When GaLuO3 (space group P63/mmc) (-0.5% biaxial strain in the (0001) plane) is calculated with DFT-PBE, the calculated lowest direct bandgap is 2.359 eV.
We ran GW (G0W0@PBE) on Al2PAs (space group R3m) (at 6 GPa) and found that its calculated lowest direct bandgap is 2.894 eV.
We ran DFT-PBE on Cd2Zn2SeTe3 (space group R3m) (-3.6% biaxial strain in the (0001) plane, other dimensions held) and found that its calculated lowest direct bandgap is 0.483 eV.
We ran HSE06@PBE on Cd2Cs2Cl3Br3 (space group P-6m2) and found that its calculated lowest direct bandgap is 4.255 eV.